* amorphous InGaZnO4 (cooled at 3 K/ps), O atom (neighbours Zn at 2.13 Å (which has 4 O), In at 2.16 Å (5 O), In at 2.16 Å (4 O), In at 2.28 Å (5 O); 2.83 Å from the defect) at an O vacancy (charge +2; the missing O was bonded to 3 In; nearest metals In at 2.2 Å, In at 2.3 Å, In at 2.4 Å, Zn at 2.8 Å and Ga at 3.4 Å): r2SCAN meta-GGA (remark: not checked against measurements; a learned potential made the glass; includes a lasting rearrangement of the glass; without the cell's charged background, about 0.2 eV higher per unit of positive charge; with the core hole its sign may differ) initial-state O 1s core-level shift (CLS) from the mean O binding energy in the defect-free film 1.15 eV, O 1s binding energy shift in the initial-state approximation, relative to the same atom without the defect 0.60 eV